Crystal  Space group  Case  Theory  Remark  Result
Ca-Pb compound Ca$_5$Pb$_3$  P6$_3$/mcm  crystal structure from r2SCAN  PBEsol  -  ρ₀λ product along a (constant mean free path approximation) 65.3 ×10⁻¹⁶ Ω m²; ρ₀λ product along c (constant mean free path approximation) 18.0 ×10⁻¹⁶ Ω m²; resistivity times electron mean free path (same λ for all states, from the directional mean of the conductivity) 34.8 ×10⁻¹⁶ Ω m²
gas-phase formation of MoO(SiH$_3$)Cl$_2$ and HCl from MoOCl$_3$ and SiH$_4$ by silylation  -  -  transition-state theory with Eckart tunneling on ωB97M-V//ωB97X-D3(BJ)  not checked against measurements  log₁₀ of the second-order rate constant (cm³ molecule⁻¹ s⁻¹) in the infinite-pressure limit at 100 °C -29.1; log₁₀ of the second-order rate constant (cm³ molecule⁻¹ s⁻¹) in the infinite-pressure limit at 200 °C -25.8; log₁₀ of the second-order rate constant (cm³ molecule⁻¹ s⁻¹) in the infinite-pressure limit at 300 °C -23.5; log₁₀ of the second-order rate constant (cm³ molecule⁻¹ s⁻¹) in the infinite-pressure limit at 400 °C -21.9
gaseous WCl2(OH)⁻  -  anion of: dichloro(hydroxo)tungsten  ωB97M-V//ωB97X-D3(BJ)  a ground state's spin is unsure  2S+1 (ground state) 3
uncovered (0001) face of cobalt  -  O atom (in OH; bonded to H, and to 3 Co of the surface; one of 2 alike) of reacted H2O2 (split into 2 × OH (on Co)), adsorbate coverage of 1.19 per nm²  RPBE ΔSCF on r2SCAN+rVV10 geometries  not checked against measurements; other products may be lower  O 1s binding energy shift vs. O bound to H and O in gaseous H$_2$O$_2$, after adding the work function of the adsorbate-free surface -4.43 eV
zinc-blende Ge$_{0.5}$Si$_{0.5}$  -  Nb incorporated on the Si sublattice, ordered cell, 1 × 10²⁰ defects per cm³, each with charge -1 and 2 unpaired electrons, no phonon scattering by free carriers  PBEsol (partly with r2SCAN force constants) + T-matrix and Boltzmann transport  the same calculation in r2SCAN missed its lab check on dopants that give free carriers; leaves out scattering by the defect's spin or reorientation; from a small supercell, whose images affect the defect strongly; the real, disordered material conducts heat much less well  average phonon-defect relaxation rate 1/τ at 0.5 THz, force-constant change only 0.055 ns⁻¹; average phonon-defect relaxation rate 1/τ at 1 THz, force-constant change only 1.0 ns⁻¹; average phonon-defect relaxation rate 1/τ at 1.5 THz, force-constant change only 8.6 ns⁻¹; average phonon-defect relaxation rate 1/τ at 2 THz, force-constant change only 180 ns⁻¹; average phonon-defect relaxation rate 1/τ at 3 THz, force-constant change only 97 ns⁻¹; average phonon-defect relaxation rate 1/τ at 4 THz, force-constant change only 81 ns⁻¹
the gas-phase ion-pair formation e⁻ + Zr(CH2tBu)Cl3 → ZrCl3⁻ + CH2tBu⁺ (rearranged) + e⁻  -  -  PBE0-D3(BJ)//ωB97X-D3(BJ)  not checked against measurements; a ground state's spin is unsure  thermochemical onset at 0 K 7.97 eV
ordered Hf$_{0.5}$Zr$_{0.5}$O$_2$  Pc  Co incorporated on the Hf sublattice, net magnetization 4 μB (q = +1), 5 μB (q = 0), metastable geometry for q = +1  HISS  the same atoms are lower as another defect; may be a broken-symmetry spin state; the carrier changes its orbital on the way; the host also self-traps holes; such barriers missed their lab check, and real ones can be far lower  Marcus barrier for hole capture in charge state 0 0.03 eV
O adsorbed on clean Cu(110), coverage 1.4 nm⁻²  -  removal of one surface atom as CuO(g), in-plane supercell area: 0.72 nm2  RPBE//r2SCAN+rVV10  not checked against measurements; an upper bound  energy cost of removal at the easiest site found, with any ligands abstracted from the surface 4.14 eV
amorphous mixed oxide of indium, gallium and zinc in the atomic proportions 1:3:6  -  O atom (bonded to 2 Ga and 1 Zn; 3.49 Å from the defect) at an O vacancy holding two H (charge +2; as one H on metal and a hydroxyl; the missing O was bonded to 1 In, 1 Ga and 1 Zn; nearest metals Ga at 2.1 Å, Zn at 2.5 Å, In at 2.7 Å, Zn at 3.3 Å and Ga at 3.5 Å)  r2SCAN  such values missed their lab check; a learned potential made the glass  ¹⁷O NMR quadrupolar coupling parameter C_Q 5.42 MHz; asymmetry parameter of the nuclear quadrupole interaction 0.70
monoclinic (P21/c) HfO2 with Ce on 6.25% of the cation sites  -  clamped to the polar phase's (111) plane at +3% biaxial strain, in its own lowest orientation, one quasi-random Hf30Ce2O64 cell  LDA  not checked against measurements  shortest pseudocubic lattice parameter 4.941 Å; intermediate pseudocubic lattice parameter 5.093 Å; longest pseudocubic lattice parameter 5.307 Å
decomposition step of surface-bound cyclic C(CH$_3$)N(CH$_3$)SiHN(CH$_3$) to cyclic C(CH$_3$)N(CH$_3$)SiN(CH$_3$) plus adsorbed H on Ir(111)  -  -  harmonic transition-state theory on rev-vdW-DF2  this method missed its lab check on barriers  log10 of the forward rate constant in s⁻¹ at 200 °C 2.3; log10 of the forward rate constant in s⁻¹ at 300 °C 4.2; log10 of the forward rate constant in s⁻¹ at 400 °C 5.6; log10 k$_b$ (s⁻¹ per site, unit coverages) at 300 °C 5.3
amorphous SiO$_2$ surface with an OH density of 4.1 nm⁻²  -  reaction Ru(PhEt)(Et-chd) → Ru(PhEt)* + Et-chd (Ru(PhEt)(Et-chd) = (1-ethyl-1,4-cyclohexadiene)(ethylbenzene)ruthenium) at a full inhibitor layer of (dimethylamino)trimethylsilane (bound by SiMe3(NMe2) + H* → SiC3H9* + C2H7N; 2.8 per nm²), 1.45 nm² periodic slab model  r2SCAN+rVV10  not checked against measurements; one patch of a glass that a learned potential made; other bonds change too; the slab has a lower form  ΔE$_r$ for non-interacting reactants going to non-interacting products 1.66 eV
H$_3$PO$_4$-assisted hydrolysis of the Si–N bond in the silicon nitride cluster model Si(NH$_2$)$_2$F-NHSiH$_3$ in aqueous solution  -  3 extra explicit H2O, [etchant] = 1 M, associative pathway  LC-ωPBE-D3(BJ)/SMD//B3LYP-D4  this method missed its lab check  INT6 adduct free energy at 25 °C referenced to infinitely separated reactants -46.4 kJ/mol; Gibbs energy of the seventh transition state relative to the separated reactants (2 H transfers, 25 °C) -41.5 kJ/mol; ΔG(INT7) vs. separated reactants (adduct, 25 °C) -86.7 kJ/mol; Gibbs energy of the eighth transition state relative to the separated reactants (Si-N breaks, 25 °C) -45.0 kJ/mol; ΔG(separated reactants → product complex) at 25 °C -92.7 kJ/mol
Heusler Cu$_2$ZrAl  Fm$\bar{3}$m  single-crystalline, specularity parameter p = 0, average over crystal orientations  r2SCAN + a Boltzmann size-effect model  not checked against measurements; its bulk resistivity comes from a calculation that missed its lab check  ρ$_{film}$ (5 nm, 295 K) 28.9 uOhm cm; ρ$_{film}$ (10 nm, 295 K) 22.8 uOhm cm; ρ$_{film}$ (20 nm, 295 K) 19.6 uOhm cm; ρ$_{film}$ (50 nm, 295 K) 17.9 uOhm cm
gaseous Sc(NH2)3  -  name: triamidoscandium  ωB97M-V//ωB97X-D3(BJ)  the ion is at best metastable  Sc(4s) character of the attached electron's orbital at the anion's equilibrium geometry 37 %; Sc(3d) character of the attached electron's orbital at the anion's equilibrium geometry 22 %; portion of the geometry-optimised anion's extra-electron orbital falling outside the shells occupied in the free atoms 37 %; √⟨r²⟩ of the excess-electron orbital at the anion's equilibrium structure 3.1 Å
non-crystalline In-Ga oxide of metal composition In:Ga = 1:1  -  H atom (of a hydroxyl; nearest O at 1.022 and 1.50 Å; its O has Ga at 1.94 Å (which has 5 O), In at 2.18 Å (6 O), In at 2.54 Å (6 O)) at interstitial H (charge +1; as a hydroxyl; nearest metals Ga at 2.4 Å, Ga at 2.5 Å, In at 2.5 Å, In at 2.6 Å and Ga at 3.1 Å)  r2SCAN  such values missed their lab check, which had only other elements; a learned potential made the glass  nuclear quadrupole coupling constant C_Q of ²H 0.142 MHz; asymmetry parameter of the nuclear quadrupole interaction 0.05